Simulation summary

* Ba3YZn4 (space group P4/mmm): r²SCAN Ba 5d contribution to N(EF) in states per eV per Ba atom 0.75, Y 4d contribution to N(EF) in states per eV per Y atom 1.05, Zn 3d contribution to N(EF) in states per eV per Zn atom 0.007
* Lu2OsB6 (space group Pbam, no. 55): r²SCAN Lu 5d contribution to N(EF) in states per eV per Lu atom 0.15, Lu 4f contribution to N(EF) in states per eV per Lu atom 0.003, Os 5d contribution to N(EF) in states per eV per Os atom 0.12, B 2p contribution to N(EF) in states per eV per B atom 0.032
* Pt8Zn2Ge (space group C2/m, no. 12): r²SCAN Pt 5d contribution to N(EF) in states per eV per Pt atom 0.61, Zn 3d contribution to N(EF) in states per eV per Zn atom 0.012, Ge 4s contribution to N(EF) in states per eV per Ge atom 0.13, Ge 4p contribution to N(EF) in states per eV per Ge atom 0.27
* Mn3Ni4Zn (space group R-3m, no. 166): r²SCAN Mn 3d contribution to N(EF) in states per eV per Mn atom 0.14, Ni 3d contribution to N(EF) in states per eV per Ni atom 0.38, Zn 3d contribution to N(EF) in states per eV per Zn atom 0.005
* Y3GaSn2 (space group Pnma, no. 62): r²SCAN Y 4d contribution to N(EF) in states per eV per Y atom 0.89, Ga 4s contribution to N(EF) in states per eV per Ga atom 0.037, Ga 4p contribution to N(EF) in states per eV per Ga atom 0.19, Sn 5s contribution to N(EF) in states per eV per Sn atom 0.010, Sn 5p contribution to N(EF) in states per eV per Sn atom 0.11
* YbAg3Al2 (space group Cmmm, no. 65): r²SCAN Yb 5d contribution to N(EF) in states per eV per Yb atom 0.51, Yb 4f contribution to N(EF) in states per eV per Yb atom 1.69, Ag 4d contribution to N(EF) in states per eV per Ag atom 0.044, Al 3p contribution to N(EF) in states per eV per Al atom 0.34
* SrPdGe2Si (space group I4mm): r²SCAN Sr 4d contribution to N(EF) in states per eV per Sr atom 0.20, Pd 4d contribution to N(EF) in states per eV per Pd atom 0.21, Ge 4s contribution to N(EF) in states per eV per Ge atom 0.054, Ge 4p contribution to N(EF) in states per eV per Ge atom 0.37, Si 3p contribution to N(EF) in states per eV per Si atom 0.30
* Y10RuAg3 (space group P63/mmc): r²SCAN Y 4d contribution to N(EF) in states per eV per Y atom 0.94, Ru 4d contribution to N(EF) in states per eV per Ru atom 0.32, Ag 4d contribution to N(EF) in states per eV per Ag atom 0.040
* Mg6AgZn2 (space group P-3m1, no. 164): r²SCAN Ag 4d contribution to N(EF) in states per eV per Ag atom 0.022, Zn 3d contribution to N(EF) in states per eV per Zn atom 0.004
* Ca4La2As3O2 (space group I4/mmm, no. 139): r²SCAN Ca 3d contribution to N(EF) in states per eV per Ca atom 0.052, La 5d contribution to N(EF) in states per eV per La atom 1.21, La 4f contribution to N(EF) in states per eV per La atom 0.11, As 4s contribution to N(EF) in states per eV per As atom 0.001, As 4p contribution to N(EF) in states per eV per As atom 0.037, O 2p contribution to N(EF) in states per eV per O atom 0.041
* ScMnCu4Ga2 (space group P4/mmm, no. 123): r²SCAN Sc 3d contribution to N(EF) in states per eV per Sc atom 0.60, Mn 3d contribution to N(EF) in states per eV per Mn atom 0.40, Cu 3d contribution to N(EF) in states per eV per Cu atom 0.081, Ga 4s contribution to N(EF) in states per eV per Ga atom 0.028, Ga 4p contribution to N(EF) in states per eV per Ga atom 0.28
* Ta6CrAl (space group Pm-3): r²SCAN Ta 5d contribution to N(EF) in states per eV per Ta atom 0.71, Cr 3d contribution to N(EF) in states per eV per Cr atom 0.55, Al 3p contribution to N(EF) in states per eV per Al atom 0.14
* Co2As (space group P-62m): r²SCAN Co 3d contribution to N(EF) in states per eV per Co atom 0.35, As 4s contribution to N(EF) in states per eV per As atom 0.018, As 4p contribution to N(EF) in states per eV per As atom 0.094
* In5Bi3 (space group I4/mcm): r2SCAN+rVV10 In 5s contribution to N(EF) in states per eV per In atom 0.14, In 5p contribution to N(EF) in states per eV per In atom 0.20, Bi 6s contribution to N(EF) in states per eV per Bi atom 0.024, Bi 6p contribution to N(EF) in states per eV per Bi atom 0.67
* Ni2PdPtTe6 (space group R3): r²SCAN Ni 3d contribution to N(EF) in states per eV per Ni atom 0.47, Pd 4d contribution to N(EF) in states per eV per Pd atom 0.31, Pt 5d contribution to N(EF) in states per eV per Pt atom 0.23, Te 5s contribution to N(EF) in states per eV per Te atom 0.029, Te 5p contribution to N(EF) in states per eV per Te atom 0.41
* La3IrGa3Ge2 (space group P-62m, no. 189): r²SCAN La 5d contribution to N(EF) in states per eV per La atom 0.44, La 4f contribution to N(EF) in states per eV per La atom 0.054, Ir 5d contribution to N(EF) in states per eV per Ir atom 0.27, Ga 4s contribution to N(EF) in states per eV per Ga atom 0.042, Ga 4p contribution to N(EF) in states per eV per Ga atom 0.17, Ge 4s contribution to N(EF) in states per eV per Ge atom 0.027
* CrVSe4 (space group P2/m, no. 10): r2SCAN+rVV10 Cr 3d contribution to N(EF) in states per eV per Cr atom 0.15, V 3d contribution to N(EF) in states per eV per V atom 0.36, Se 4p contribution to N(EF) in states per eV per Se atom 0.11
* Ti2Ru3Al (space group P4/mmm, no. 123): r²SCAN Ti 3d contribution to N(EF) in states per eV per Ti atom 0.41, Ru 4d contribution to N(EF) in states per eV per Ru atom 0.29, Al 3p contribution to N(EF) in states per eV per Al atom 0.25
* YSc3Al8 (space group R3m, no. 160): r²SCAN Y 4d contribution to N(EF) in states per eV per Y atom 0.92, Sc 3d contribution to N(EF) in states per eV per Sc atom 1.05, Al 3p contribution to N(EF) in states per eV per Al atom 0.24
* YCo4Si2 (space group P4_2/mnm, no. 136): r²SCAN Y 4d contribution to N(EF) in states per eV per Y atom 0.42, Co 3d contribution to N(EF) in states per eV per Co atom 0.87, Si 3p contribution to N(EF) in states per eV per Si atom 0.28
* Y3HfCo8 (space group R3m, no. 160): r²SCAN Y 4d contribution to N(EF) in states per eV per Y atom 0.37, Hf 5d contribution to N(EF) in states per eV per Hf atom 0.61, Co 3d contribution to N(EF) in states per eV per Co atom 0.68
* Hf3Pd2Cu (space group P4/mmm, no. 123): r²SCAN Hf 5d contribution to N(EF) in states per eV per Hf atom 1.28, Pd 4d contribution to N(EF) in states per eV per Pd atom 0.31, Cu 3d contribution to N(EF) in states per eV per Cu atom 0.21
* MnCoGa2 (space group P4/mmm): r²SCAN Mn 3d contribution to N(EF) in states per eV per Mn atom 0.32, Co 3d contribution to N(EF) in states per eV per Co atom 0.49, Ga 4s contribution to N(EF) in states per eV per Ga atom 0.012, Ga 4p contribution to N(EF) in states per eV per Ga atom 0.13
* NiCu3 (space group R-3m, no. 166): r²SCAN Ni 3d contribution to N(EF) in states per eV per Ni atom 0.94, Cu 3d contribution to N(EF) in states per eV per Cu atom 0.11